Relaxed structures from a DFT study of these cases:
- an N vacancy with added H near the interface of Si3N4 on the polar faces of GaN
- an N vacancy near the interface of Si3N4 on the polar faces of GaN

They can include metastable forms and reference structures, such as a clean host or a free molecule. Learned potentials proposed many of the starting structures, and made any amorphous part.

A periodic cell (Ga75H22N145Si50), relaxed in r2SCAN:
292
Lattice="11.4786 0 0 -0.4415 11.4701 0 -0.2932 -0.2245 23.9293" pbc="T T T"
H 7.261 10.285 0.024
N 10.16 1.219 0.443
N 0.031 6.621 0.548
N 9.182 4.395 0.686
N 1.683 0.418 0.842
N 6.99 1.95 0.789
N 3.833 2.704 0.839
N 0.76 3.557 0.837
N 6.127 4.971 0.766
N 2.163 8.847 0.843
N 10.538 9.624 0.791
N 4.299 11.08 0.783
N 3.05 5.769 0.862
N 8.302 7.345 0.928
N 5.261 8.07 0.894
N 7.42 10.392 1.014
Ga 8.735 2.485 1.248
Ga 9.234 10.959 1.329
Ga 6.529 0.259 1.449
Ga 0.403 1.668 1.362
Ga 5.689 3.157 1.404
Ga 10.95 4.867 1.422
Ga 4.745 6.255 1.416
Ga 1.779 7.02 1.379
Ga 10.132 7.83 1.356
Ga 0.838 10.171 1.402
Ga 3.368 0.89 1.458
Ga 2.581 4.079 1.469
Ga 7.842 5.55 1.461
Ga 3.914 9.327 1.5
Ga 6.995 8.603 1.562
N 0.356 1.73 3.338
N 8.796 2.484 3.259
N 10.969 4.826 3.34
N 10.101 7.833 3.314
N 9.221 10.918 3.308
N 6.533 0.176 3.402
N 3.47 0.932 3.407
N 5.648 3.24 3.359
N 2.568 3.994 3.409
N 7.87 5.532 3.378
N 4.805 6.31 3.382
N 1.684 7.079 3.363
N 3.907 9.349 3.419
N 0.809 10.108 3.376
N 6.999 8.597 3.463
Ga 1.678 0.436 3.996
Ga 10.092 1.22 3.992
Ga 7.01 1.979 3.953
Ga 3.895 2.72 4.026
Ga 0.801 3.499 4.002
Ga 9.213 4.247 3.968
Ga 6.088 5.013 4.006
Ga 3.017 5.799 3.994
Ga -0.062 6.596 4.035
Ga 8.347 7.32 4.018
Ga 2.12 8.849 4.038
Ga 10.527 9.624 3.999
Ga 7.455 10.407 4.02
Ga 5.231 8.071 4.069
Ga 4.342 11.142 4.061
N 7.005 1.966 5.919
N 9.226 4.245 5.908
N 6.087 5.01 5.937
N 1.682 0.439 5.968
N 10.097 1.202 5.953
N 3.89 2.726 5.973
N 0.808 3.502 5.956
N 3.009 5.801 5.958
N -0.085 6.584 5.986
N 8.334 7.314 5.952
N 5.235 8.083 6.003
N 2.132 8.862 5.987
N 10.522 9.612 5.965
N 7.456 10.384 5.974
N 4.34 11.142 6.003
Ga 7.87 5.51 6.514
Ga 6.561 0.188 6.597
Ga 3.443 0.949 6.623
Ga 0.38 1.722 6.625
Ga 8.761 2.471 6.571
Ga 5.666 3.221 6.579
Ga 2.576 4.015 6.604
Ga 10.977 4.782 6.592
Ga 4.778 6.29 6.604
Ga 1.696 7.077 6.617
Ga 7.018 8.588 6.613
Ga 3.902 9.352 6.629
Ga 0.804 10.133 6.637
Ga 9.219 10.894 6.619
Ga 10.058 7.851 6.661
N 7.847 5.45 8.409
N 8.76 2.461 8.518
N 5.65 3.195 8.524
N 10.995 4.8 8.545
N 4.783 6.286 8.55
N 6.555 0.17 8.553
N 3.446 0.952 8.577
N 0.399 1.731 8.598
N 2.581 4.021 8.562
N 1.69 7.09 8.564
N 10.015 7.876 8.635
N 7.032 8.579 8.564
N 3.91 9.338 8.571
N 0.815 10.136 8.612
N 9.229 10.903 8.577
Ga 9.206 4.265 9.084
Ga 6.103 4.975 9.128
Ga 10.096 1.224 9.188
Ga 6.993 1.959 9.177
Ga 3.89 2.739 9.214
Ga 0.835 3.525 9.239
Ga 3.009 5.808 9.208
Ga -0.094 6.623 9.177
Ga 5.268 8.069 9.179
Ga 2.147 8.858 9.237
Ga 7.458 10.376 9.185
Ga 4.328 11.133 9.175
Ga 1.71 0.443 9.289
Ga 8.235 7.175 9.285
Ga 10.539 9.668 9.306
N 9.216 4.346 11.008
N 10.086 1.304 11.123
N 6.995 1.97 11.147
N 6.103 4.953 11.078
N -0.156 6.75 11.108
N 5.398 8.064 11.114
N 7.462 10.459 11.138
N 4.295 11.105 11.113
N 3.893 2.776 11.173
N 0.834 3.586 11.237
N 3.005 5.853 11.156
N 2.205 8.858 11.196
N 1.757 0.487 11.279
Ga 7.873 5.732 11.427
N 10.648 9.872 11.359
Ga 10.951 4.93 11.613
Ga 6.495 0.163 11.707
Ga 8.768 2.597 11.669
Ga 4.839 6.275 11.696
Ga 9.916 8.11 11.738
Ga 7.304 8.597 11.722
Ga 4.025 9.276 11.744
Ga 3.529 0.993 11.848
Ga 0.367 1.763 11.845
Ga 5.671 3.224 11.769
Ga 1.648 7.1 11.809
Ga 9.155 11.069 11.839
Ga 2.615 4.093 11.918
Ga 1.004 10.161 12.003
H 0.21 1.561 13.382
N 8.21 5.894 13.43
N 6.101 -0.027 13.538
H 3.887 1.165 13.46
N 8.933 2.997 13.522
N 10.826 5.248 13.566
N 5.051 6.108 13.602
N 6.994 8.327 13.624
N 2.959 4.292 13.8
N 1.461 7.133 13.758
N 10.104 7.916 13.758
N 4.086 8.695 13.752
N 9.016 0.039 13.922
N 5.576 3.146 13.853
H 0.005 4.559 13.978
Si 9.161 4.629 13.995
N 1.585 9.822 13.975
H 6.55 3.373 14.082
Si 8.384 7.448 14.141
H 10.302 8.843 14.148
H 4.307 9.637 14.115
Si 5.506 7.623 14.192
Si 4.569 4.657 14.348
Si -0.106 6.787 14.318
H 0.439 2.686 14.423
Si 5.541 1.317 14.526
Si 2.428 8.358 14.491
H 9.322 11.042 14.474
Si 6.954 11.196 14.615
Si 8.803 1.755 14.684
N 0.544 3.426 15.126
N 7.226 1.396 15.25
Si 2.178 3.906 15.261
Si 0.92 10.614 15.263
N 1.507 0.821 15.505
N 9.198 4.392 15.674
N 10.678 10.63 15.659
N 3.364 2.734 15.844
N 4.64 0.441 15.898
N 10.077 1.859 15.882
N 5.704 7.651 15.91
N 8.485 7.856 15.853
N 6.603 10.185 15.928
N -0.359 6.774 16.041
Si 10.591 3.487 16.131
N 4.716 4.827 16.085
N 2.816 8.045 16.18
Si -0.128 0.813 16.263
Si 3.015 1.175 16.283
H 9.034 5.16 16.311
N 1.957 5.245 16.408
Si 7.044 8.595 16.44
Si 9.817 7.571 16.912
Si 4.388 7.925 16.912
N 1.299 10.04 16.905
Si 5.272 10.866 16.916
H 6.411 2.039 17.048
Si 4.542 3.332 16.974
Si 3.459 5.386 17.203
Si 0.51 5.726 17.181
Si -0.359 10.2 17.297
N 4.259 9.575 17.541
N 11.045 4.2 17.595
Si 2.521 9.168 17.609
N 5.693 2.345 17.712
H 6.812 6.043 17.833
N 2.588 1.348 17.929
N 10.315 8.91 17.937
N -0.167 0.317 17.981
N 9.398 6.426 18.094
N 4.074 6.689 18.105
N 6.859 0.117 18.174
N 3.504 3.993 18.196
N 7.096 8.762 18.152
H 2.051 0.604 18.347
H 8.736 2.122 18.636
N 0.607 6.729 18.605
Si 7.923 5.983 18.796
Si 2.675 2.725 18.936
Si 7.374 10.355 18.882
Si 10.049 3.871 19.045
N 9.629 2.192 19.118
Si 5.915 1.268 19.151
N 8.348 4.416 19.331
N 2.109 8.839 19.338
Si 10.356 0.678 19.417
Si 10.566 6.495 19.384
N 8.983 10.66 19.502
Si 10.114 9.286 19.646
Si 6.505 8.119 19.721
Si 4.281 6.267 19.83
N 4.978 -0.073 19.951
N 1.297 3.019 19.96
Si 1.609 7.258 19.954
N 3.811 2.292 20.123
N 10.923 4.954 20.072
N 5.429 4.893 20.17
N 7.5 6.853 20.247
N 2.57 5.85 20.278
N 9.9 7.761 20.32
N 4.898 7.916 20.274
N 6.642 9.748 20.317
N 6.399 2.466 20.368
Si 7.113 4.029 20.439
N 2.143 0.31 20.505
Si 1.121 4.64 20.616
N -0.026 9.881 20.595
Si 1.72 10.055 20.585
Si 3.777 0.731 20.798
Si 4.895 3.358 20.759
Si 4.782 9.73 20.805
N 10.987 0.928 21.128
Si 1.129 1.589 21.051
H -0.387 10.696 21.11
Si 8.695 7.363 21.475
H 0.163 8.222 21.528
N 0.704 7.358 21.568
N 3.138 9.867 21.677
Si 7.259 10.088 21.919
N 8.362 0.277 22.145
N 7.363 4.293 22.175
N 0.77 4.819 22.323
N 8.205 8.739 22.32
N 4.515 3.627 22.416
N 9.548 6.017 22.363
N 5.529 10.139 22.405
H 7.563 0.815 22.504
N 4.076 0.928 22.474
Si 9.803 1.248 22.503
N 1.673 2.29 22.535
N 10.12 3.022 22.52
H 5.494 6.111 22.566
Si -0.162 6.228 22.659
Si 8.968 4.385 22.841
Si 5.785 4.713 22.948
Si 3.425 2.394 23.049
Si 0.378 3.34 23.046
Si 4.05 10.817 22.964
H 1.925 8.621 23.75
H 10.178 9.388 23.699
H 7.955 7.274 23.846
H 5.005 7.903 23.803

A periodic cell (Ga75H22N145Si50), relaxed in r2SCAN:
292
Lattice="11.4786 0 0 -0.4415 11.4701 0 -0.2932 -0.2245 23.9293" pbc="T T T"
H 7.26 10.283 0.025
N 10.172 1.229 0.444
N 0.046 6.628 0.544
N 9.194 4.401 0.686
N 1.7 0.431 0.837
N 7.005 1.957 0.802
N 3.85 2.711 0.841
N 0.775 3.564 0.835
N 6.144 4.976 0.769
N 2.186 8.854 0.829
N 10.552 9.633 0.784
N 4.316 11.086 0.786
N 3.074 5.773 0.863
N 8.318 7.352 0.931
N 5.281 8.075 0.9
N 7.431 10.395 1.013
Ga 8.75 2.494 1.251
Ga 10.148 7.837 1.347
Ga 9.243 10.97 1.317
Ga 0.416 1.676 1.356
Ga 5.704 3.165 1.408
Ga 10.962 4.871 1.415
Ga 4.767 6.259 1.42
Ga 1.8 7.027 1.36
Ga 0.859 10.18 1.378
Ga 6.544 0.264 1.452
Ga 3.386 0.898 1.454
Ga 2.595 4.084 1.464
Ga 7.858 5.556 1.463
Ga 3.934 9.333 1.5
Ga 7.013 8.609 1.568
N 0.369 1.737 3.334
N 8.809 2.497 3.268
N 10.98 4.826 3.334
N 1.713 7.087 3.346
N 10.123 7.843 3.312
N 9.229 10.933 3.299
N 6.553 0.181 3.409
N 3.49 0.941 3.403
N 5.667 3.251 3.369
N 2.582 4 3.406
N 7.888 5.544 3.384
N 4.83 6.314 3.391
N 3.931 9.354 3.421
N 0.838 10.12 3.353
N 7.02 8.602 3.472
Ga 1.697 0.448 3.984
Ga 10.105 1.231 3.992
Ga 7.026 1.984 3.957
Ga 3.911 2.729 4.024
Ga 0.815 3.505 3.997
Ga 9.224 4.259 3.979
Ga 6.113 5.021 4.021
Ga 3.039 5.803 3.986
Ga -0.03 6.593 4
Ga 8.369 7.326 4.02
Ga 2.139 8.857 4.022
Ga 10.552 9.652 3.959
Ga 7.472 10.41 4.029
Ga 5.252 8.075 4.078
Ga 4.36 11.15 4.059
N 7.019 1.966 5.927
N 9.227 4.263 5.928
N -0.038 6.572 5.946
N 10.557 9.66 5.914
N 1.701 0.459 5.955
N 10.104 1.215 5.956
N 3.906 2.736 5.971
N 0.817 3.509 5.953
N 6.121 5.019 5.96
N 3.034 5.801 5.951
N 8.38 7.329 5.967
N 5.263 8.084 6.021
N 2.149 8.87 5.973
N 7.472 10.376 5.992
N 4.358 11.149 6.002
Ga 10.15 7.884 6.529
Ga 6.577 0.186 6.606
Ga 3.46 0.959 6.618
Ga 0.39 1.73 6.623
Ga 8.77 2.482 6.583
Ga 5.68 3.222 6.579
Ga 2.585 4.019 6.601
Ga 10.986 4.787 6.587
Ga 7.895 5.542 6.563
Ga 4.796 6.286 6.611
Ga 1.729 7.082 6.599
Ga 7.049 8.576 6.641
Ga 3.916 9.361 6.616
Ga 0.833 10.157 6.62
Ga 9.237 10.903 6.618
N 8.754 2.477 8.532
N 5.641 3.169 8.525
N 10.977 4.804 8.541
N 7.834 5.482 8.474
N 1.711 7.095 8.544
N 10.271 8.005 8.483
N 6.566 0.154 8.564
N 3.457 0.955 8.569
N 0.394 1.736 8.596
N 2.571 4.019 8.56
N 4.78 6.273 8.56
N 7.036 8.55 8.612
N 3.899 9.352 8.557
N 0.856 10.176 8.589
N 9.232 10.904 8.579
H 9.286 7.871 8.686
Ga 9.192 4.281 9.119
Ga 10.089 1.234 9.197
Ga 6.992 1.946 9.192
Ga 3.874 2.73 9.222
Ga 0.823 3.526 9.246
Ga 6.057 4.92 9.162
Ga 2.999 5.8 9.211
Ga -0.052 6.599 9.164
Ga 5.201 8.081 9.176
Ga 2.141 8.868 9.236
Ga 7.471 10.37 9.216
Ga 4.329 11.137 9.185
Ga 1.726 0.464 9.292
Ga 10.609 9.765 9.334
Ga 7.725 7.026 9.67
N 9.168 4.346 11.04
N 10.068 1.29 11.13
N 5.997 4.867 11.117
N -0.157 6.72 11.067
N 5.345 8.055 11.111
N 4.279 11.094 11.119
N 6.974 1.956 11.158
N 3.836 2.736 11.172
N 0.801 3.578 11.236
N 2.97 5.837 11.153
N 2.176 8.852 11.188
N 7.453 10.463 11.164
N 1.724 0.464 11.267
N 10.632 9.861 11.344
Ga 10.919 4.927 11.64
Ga 7.733 5.561 11.639
Ga 6.473 0.156 11.726
Ga 8.752 2.574 11.694
Ga 4.784 6.258 11.709
Ga 9.931 8.075 11.741
Ga 7.233 8.622 11.738
Ga 0.352 1.751 11.849
Ga 5.598 3.144 11.802
Ga 1.622 7.091 11.813
Ga 3.983 9.275 11.762
Ga 3.481 0.958 11.877
Ga 2.583 4.077 11.925
Ga 9.155 11.055 11.879
Ga 0.975 10.143 12.033
H 0.21 1.552 13.386
H 3.774 1.108 13.455
N 8.932 2.967 13.542
N 8.108 5.817 13.524
N 6.105 -0.012 13.558
N 10.797 5.227 13.572
N 5.029 6.097 13.603
N 7 8.293 13.603
N 1.411 7.141 13.74
N 10.025 7.87 13.66
N 4.073 8.681 13.748
N 2.953 4.279 13.8
N 9.034 0.013 13.935
N 5.567 3.112 13.878
H -0.01 4.56 13.983
Si 9.151 4.6 14.034
N 1.593 9.833 13.971
H 6.546 3.356 14.071
Si 8.428 7.443 14.134
H 4.284 9.617 14.129
Si 5.506 7.608 14.188
Si -0.207 6.86 14.262
H 0.44 2.68 14.438
Si 4.559 4.646 14.357
Si 2.396 8.344 14.483
H 9.335 10.988 14.483
Si 5.594 1.317 14.584
Si 6.97 11.176 14.622
Si 8.83 1.729 14.708
N 0.546 3.418 15.141
N 7.256 1.374 15.282
Si 2.174 3.908 15.267
Si 0.899 10.608 15.257
N 1.518 0.816 15.507
N 9.196 4.367 15.708
N 10.671 10.655 15.678
N 4.656 0.453 15.911
N 10.092 1.856 15.905
N 3.365 2.738 15.852
N 5.699 7.647 15.902
N 8.47 7.837 15.858
N 6.602 10.17 15.93
N -0.376 6.791 16.016
N 4.716 4.827 16.088
Si 10.601 3.485 16.151
N 2.809 8.043 16.172
Si -0.107 0.819 16.281
Si 3.02 1.176 16.283
H 9.037 5.151 16.328
N 1.959 5.252 16.402
Si 7.046 8.579 16.441
Si 9.814 7.582 16.896
Si 4.381 7.924 16.901
N 1.292 10.034 16.899
Si 5.278 10.858 16.921
Si 4.543 3.336 16.981
H 6.427 2.055 17.063
Si 3.455 5.389 17.205
Si 0.505 5.754 17.152
Si -0.363 10.205 17.298
N 4.256 9.573 17.533
N 11.061 4.214 17.601
Si 2.515 9.168 17.601
N 5.7 2.355 17.72
H 6.816 6.046 17.84
N 2.599 1.347 17.933
N 10.308 8.918 17.938
N -0.146 0.323 18.002
N 9.404 6.436 18.091
N 4.074 6.693 18.101
N 6.863 0.115 18.174
N 3.505 3.997 18.202
N 7.093 8.761 18.154
H 2.057 0.605 18.347
N 0.612 6.744 18.591
H 8.746 2.134 18.653
Si 7.933 5.99 18.795
Si 2.679 2.726 18.939
Si 7.381 10.355 18.881
Si 10.063 3.883 19.046
N 9.643 2.203 19.127
Si 5.923 1.269 19.152
N 8.358 4.423 19.333
N 2.116 8.846 19.337
Si 10.366 0.684 19.421
Si 10.573 6.508 19.374
N 8.987 10.668 19.507
Si 10.119 9.292 19.644
Si 6.51 8.12 19.721
Si 4.285 6.272 19.826
Si 1.613 7.264 19.942
N 4.986 -0.069 19.955
N 1.301 3.022 19.963
N 3.815 2.298 20.13
N 10.934 4.97 20.073
N 5.435 4.898 20.171
N 2.573 5.856 20.272
N 7.507 6.856 20.251
N 9.908 7.768 20.32
N 4.903 7.919 20.275
N 6.649 9.749 20.32
N 6.407 2.47 20.369
Si 7.122 4.034 20.437
N 2.151 0.314 20.512
Si 1.129 4.648 20.611
N -0.019 9.885 20.597
Si 1.727 10.059 20.585
Si 3.784 0.735 20.8
Si 4.903 3.364 20.759
Si 4.789 9.732 20.806
N 10.996 0.933 21.137
Si 1.138 1.594 21.054
H -0.379 10.699 21.113
Si 8.703 7.369 21.473
H 0.172 8.229 21.524
N 0.714 7.365 21.565
N 3.147 9.871 21.68
Si 7.269 10.091 21.919
N 8.372 0.282 22.15
N 7.374 4.297 22.176
N 0.782 4.826 22.321
N 8.215 8.743 22.325
N 4.528 3.632 22.419
N 9.557 6.024 22.366
N 5.54 10.141 22.408
H 7.572 0.82 22.506
N 4.087 0.933 22.478
Si 9.813 1.255 22.5
N 1.686 2.297 22.537
N 10.131 3.03 22.523
H 5.506 6.117 22.571
Si -0.152 6.235 22.65
Si 8.979 4.392 22.838
Si 5.798 4.719 22.947
Si 3.438 2.401 23.048
Si 0.391 3.349 23.042
Si 4.061 10.821 22.963
H 1.958 8.629 23.736
H 10.184 9.393 23.692
H 7.967 7.282 23.85
H 5.028 7.906 23.81

A periodic cell (Ga75H22N145Si50, charge +2), relaxed in r2SCAN:
292
Lattice="11.4786 0 0 -0.4415 11.4701 0 -0.2932 -0.2245 23.9293" pbc="T T T"
H 7.248 10.296 0.032
N 10.159 1.228 0.449
N 0.032 6.627 0.551
N 9.184 4.402 0.694
N 6.992 1.964 0.81
N 3.839 2.711 0.845
N 0.761 3.564 0.843
N 6.131 4.979 0.772
N 2.167 8.855 0.841
N 10.538 9.633 0.793
N 4.303 11.089 0.788
N 1.686 0.43 0.852
N 3.057 5.775 0.879
N 8.305 7.353 0.939
N 5.266 8.077 0.905
N 7.418 10.401 1.022
Ga 8.739 2.497 1.252
Ga 9.232 10.97 1.321
Ga 0.402 1.677 1.36
Ga 5.69 3.171 1.412
Ga 10.95 4.873 1.424
Ga 4.753 6.261 1.419
Ga 1.783 7.028 1.369
Ga 10.135 7.837 1.353
Ga 0.841 10.18 1.389
Ga 6.529 0.27 1.45
Ga 3.373 0.899 1.457
Ga 2.583 4.082 1.467
Ga 7.845 5.558 1.465
Ga 3.917 9.336 1.498
Ga 6.999 8.612 1.567
N 0.355 1.74 3.342
N 8.797 2.505 3.279
N 10.105 7.845 3.323
N 9.22 10.935 3.309
N 6.534 0.194 3.41
N 3.475 0.946 3.412
N 5.654 3.261 3.378
N 2.57 4 3.414
N 10.967 4.833 3.35
N 7.875 5.549 3.392
N 4.816 6.316 3.397
N 1.69 7.089 3.362
N 3.91 9.362 3.422
N 0.813 10.121 3.371
N 7.004 8.611 3.478
Ga 1.682 0.45 3.981
Ga 10.092 1.237 3.988
Ga 7.013 1.995 3.953
Ga 3.901 2.733 4.025
Ga 0.803 3.507 3.993
Ga 9.21 4.266 3.983
Ga 6.103 5.028 4.022
Ga 3.024 5.805 3.977
Ga -0.053 6.602 4.019
Ga 8.352 7.333 4.017
Ga 2.122 8.861 4.02
Ga 10.531 9.645 3.976
Ga 7.456 10.426 4.007
Ga 5.229 8.082 4.06
Ga 4.344 11.157 4.054
N 7.008 1.985 5.936
N 9.213 4.277 5.95
N 1.688 0.456 5.965
N 10.093 1.224 5.962
N 3.903 2.742 5.983
N 0.809 3.51 5.958
N 6.119 5.033 5.978
N 3.021 5.805 5.953
N -0.07 6.585 5.982
N 8.344 7.344 5.977
N 5.231 8.096 6.008
N 2.131 8.875 5.978
N 10.528 9.643 5.953
N 7.454 10.41 5.974
N 4.343 11.159 6.006
Ga 6.558 0.21 6.59
Ga 3.446 0.966 6.613
Ga 0.382 1.73 6.613
Ga 8.762 2.49 6.577
Ga 5.673 3.239 6.584
Ga 2.578 4.022 6.59
Ga 10.983 4.785 6.583
Ga 7.885 5.554 6.559
Ga 4.78 6.297 6.591
Ga 1.715 7.086 6.586
Ga 10.101 7.878 6.598
Ga 7.006 8.623 6.571
Ga 3.894 9.373 6.606
Ga 0.812 10.153 6.612
Ga 9.217 10.915 6.601
N 8.758 2.499 8.542
N 5.67 3.235 8.547
N 10.996 4.788 8.549
N 7.882 5.576 8.538
N 4.785 6.287 8.55
N 1.715 7.089 8.542
N 6.549 0.192 8.565
N 3.448 0.966 8.579
N 0.392 1.726 8.597
N 2.58 4.017 8.559
N 10.097 7.904 8.6
N 7.004 8.62 8.559
N 3.895 9.356 8.556
N 0.817 10.148 8.6
N 9.215 10.914 8.575
Ga 9.215 4.291 9.111
Ga 6.114 5.012 9.143
Ga -0.044 6.589 9.121
Ga 8.328 7.353 9.104
Ga 5.221 8.077 9.128
Ga 10.091 1.235 9.183
Ga 6.992 1.977 9.18
Ga 3.898 2.749 9.209
Ga 0.842 3.506 9.229
Ga 3.01 5.795 9.188
Ga 2.137 8.86 9.212
Ga 7.447 10.411 9.176
Ga 4.319 11.143 9.167
Ga 1.712 0.446 9.275
Ga 10.549 9.704 9.271
N 9.201 4.363 11.047
N 10.066 1.254 11.129
N 6.146 4.994 11.104
N 2.997 5.802 11.142
N -0.085 6.638 11.061
N 5.271 8.033 11.073
N 4.281 11.091 11.11
N 6.998 1.954 11.157
N 3.902 2.761 11.171
N 0.832 3.525 11.238
N 2.156 8.829 11.178
N 7.445 10.372 11.155
N 1.72 0.427 11.268
N 10.538 9.74 11.343
Ga 10.976 4.852 11.636
Ga 10.065 7.898 11.626
Ga 6.473 0.149 11.718
Ga 8.77 2.563 11.688
Ga 7.862 5.595 11.69
Ga 4.786 6.246 11.706
Ga 7.006 8.582 11.682
Ga 3.945 9.287 11.745
Ga 5.669 3.204 11.784
Ga 1.682 7.058 11.807
Ga 3.497 0.967 11.86
Ga 0.355 1.71 11.856
Ga 2.607 4.048 11.928
Ga 9.119 11.031 11.871
Ga 0.959 10.113 12.009
H 3.791 1.123 13.447
H 0.198 1.51 13.389
N 6.1 -0.021 13.546
N 8.953 2.963 13.535
N 10.811 5.212 13.574
N 8.158 5.809 13.576
N 5.03 6.091 13.596
N 10.014 7.844 13.633
N 6.988 8.262 13.559
N 1.425 7.122 13.736
N 4.066 8.684 13.734
N 2.947 4.282 13.797
N 9.023 0 13.923
N 5.574 3.132 13.856
H -0.002 4.529 14.008
H 10.225 8.796 13.954
N 1.551 9.794 13.956
H 6.544 3.367 14.098
Si 9.181 4.567 14.072
H 4.283 9.62 14.117
Si 8.343 7.402 14.183
Si 5.479 7.602 14.193
Si -0.132 6.758 14.306
H 0.446 2.651 14.444
Si 4.553 4.64 14.359
Si 2.403 8.339 14.492
H 9.326 11.005 14.493
Si 5.568 1.315 14.567
Si 6.956 11.188 14.624
Si 8.826 1.727 14.705
N 0.541 3.411 15.124
N 7.246 1.384 15.259
Si 2.174 3.896 15.267
Si 0.911 10.596 15.259
N 1.512 0.802 15.5
N 9.208 4.335 15.733
N 10.675 10.611 15.657
N 3.366 2.727 15.838
N 8.481 7.873 15.844
N 4.647 0.442 15.898
N 10.095 1.829 15.891
N 5.707 7.649 15.894
N 6.596 10.173 15.92
N -0.385 6.778 16.015
N 4.709 4.823 16.083
Si 10.615 3.449 16.173
N 2.814 8.031 16.163
Si -0.115 0.785 16.276
Si 3.014 1.17 16.285
H 9.041 5.105 16.37
N 1.949 5.249 16.391
Si 7.037 8.598 16.458
Si 9.808 7.573 16.92
Si 4.384 7.914 16.905
N 1.297 10.015 16.89
Si 5.271 10.861 16.928
Si 4.536 3.33 16.983
H 6.427 2.057 17.073
Si 3.447 5.384 17.205
Si 0.507 5.727 17.178
Si -0.357 10.181 17.3
N 4.254 9.564 17.524
N 11.071 4.196 17.61
Si 2.518 9.158 17.615
N 5.689 2.346 17.718
H 6.814 6.03 17.835
N 2.582 1.346 17.925
N 10.302 8.903 17.937
N -0.155 0.298 17.986
N 9.394 6.415 18.084
N 4.069 6.688 18.097
N 6.85 0.111 18.172
N 3.488 3.99 18.19
N 7.091 8.758 18.157
H 2.062 0.596 18.355
N 0.602 6.739 18.589
H 8.722 2.126 18.694
Si 7.921 5.973 18.803
Si 2.672 2.72 18.943
Si 7.37 10.355 18.891
N 9.648 2.189 19.109
Si 10.059 3.868 19.063
Si 5.902 1.265 19.161
N 8.357 4.41 19.34
N 2.107 8.839 19.336
Si 10.363 0.671 19.423
Si 10.565 6.495 19.382
N 8.981 10.659 19.499
Si 6.503 8.114 19.732
Si 10.107 9.284 19.653
Si 4.281 6.263 19.833
N 4.974 -0.083 19.951
N 1.303 3.017 19.97
Si 1.606 7.258 19.951
N 3.828 2.281 20.108
N 10.933 4.961 20.075
N 5.429 4.887 20.164
N 7.5 6.847 20.25
N 2.566 5.849 20.268
N 9.894 7.757 20.315
N 4.893 7.912 20.272
N 6.641 9.743 20.323
N 6.406 2.459 20.373
Si 7.118 4.023 20.447
N 2.141 0.311 20.506
Si 1.129 4.641 20.623
N -0.029 9.88 20.592
Si 1.718 10.056 20.59
Si 3.776 0.725 20.801
Si 4.898 3.355 20.761
Si 4.778 9.725 20.812
N 10.988 0.925 21.134
Si 1.129 1.587 21.062
H -0.389 10.692 21.111
Si 8.694 7.36 21.48
H 0.162 8.223 21.522
N 0.702 7.358 21.56
N 3.135 9.867 21.68
Si 7.259 10.085 21.927
N 8.363 0.276 22.147
N 7.363 4.294 22.181
N 0.775 4.822 22.328
N 8.207 8.737 22.324
N 4.515 3.628 22.416
N 9.549 6.017 22.367
N 5.528 10.136 22.41
H 7.558 0.821 22.482
N 4.077 0.93 22.476
Si 9.801 1.25 22.505
N 1.674 2.291 22.543
N 10.12 3.025 22.524
H 5.491 6.114 22.567
Si -0.161 6.23 22.658
Si 8.969 4.388 22.845
Si 5.784 4.717 22.95
Si 0.38 3.344 23.05
Si 4.05 10.819 22.967
Si 3.428 2.397 23.053
H 1.933 8.63 23.748
H 10.174 9.393 23.701
H 5.013 7.908 23.815
H 7.955 7.282 23.857
